First-principles data

1. Rb2NaGaBi2 [Ibam, #72]: HSE06 hybrid DFT computed band gap 0.71 eV
2. BeCO3 [P212121, #19]: r2SCAN meta-GGA computed band gap 6.54 eV
3. CaMn2Pt2 [I4/mmm]: r2SCAN meta-GGA computed band gap 0.00 eV
4. ReOF2 [Cc, #9]: HSE06 hybrid DFT computed band gap 2.20 eV
5. P8S19 [R3, #146]: r2SCAN+D4 computed band gap 2.79 eV
6. KNa2Zn3Sb3 [P-62m, #189]: HSEsol computed band gap 0.88 eV
7. Ti3N3Br2Cl [Pmm2]: HSE06 hybrid DFT computed band gap 1.34 eV
8. InIBr2 [C2/m]: HSE06 hybrid DFT computed band gap 3.20 eV